First-principles data

- B2 neptunium arsenide: r2SCAN net magnetic moment 1.96 μB/atom
- tetragonal InLa₂CaO (P4/mmm), neutral oxygen vacancy defect, relative to the pure elements, supercell of 30 atoms: SevenNet-l3i5 (machine-learned potential) formation energy 5.95 eV
- MgCd3SeTe3 (P3m1), (11-20) surface, 11.3 Å film: PBEsol surface energy 0.25 J/m2
- Sc3In5 (Cmmm), Ga substituting for In (site 3 of 3), 1 in 20: PBEsol density of states within about 0.4 eV of the Fermi level 0.626 states/eV per atom
- monoclinic AlIn₃N₄ (Pm), neutral aluminum vacancy defect (site 1 of 2), relative to the pure elements, supercell of 32 atoms: PBEsol formation energy 8.98 eV
- tetragonal InPd₂Th₂(100) (P4/mbm), 15.6 Å thin film: PET-MAD-S 1.6 (machine-learned potential) surface energy 1.51 J/m2
- Mg8SeTe7 (Pmm2): B3LYP volume 33.7 Å³/atom
- 2H-barium nickelate (P6₃/mmc), copper dopant on a nickel site, 1 out of 6: r2SCAN net spin moment of the cell 1 μB, largest spin moment on one atom 0.447 μB
- orthorhombic CoFeSi (Pnma), gallium dopant on a silicon site, doped with 25% gallium: PBEsol density of states within about 0.4 eV of the Fermi level 1.020 states/eV per atom, spin polarisation near the Fermi level -36.27 %, net spin moment of the cell 9.66 μB, largest spin moment on one atom 2.211 μB
- hexagonal InV₄C₂As (P6̄m2): HISS density of states within about 0.2 eV of the Fermi level 0.409 states/eV per atom
- rhombohedral CuRb₅Sb₂ (R3̄m), barium dopant on a rubidium site (next to 8 Rb and 6 Sb), 1 out of 20: BLYP calculated widest gap near the Fermi level 0.265 eV, calculated gap between filled and empty levels 0.000 eV
- Na3InSb2 (P21/c): N12 formation energy -0.24 eV/atom